compound & symmetry & case & functional & computed widest gap near the Fermi level [eV] & computed gap between filled and empty levels [eV] & lab value \\
\hline
15R-SiC & R3m & Te_Si center (site 4 of 5), 1 in every 35 substituted & HSE06 hybrid DFT & 1.924 & 0.479 & undoped SiC (15R, R3m): band gap 2.99 eV (indirect) \\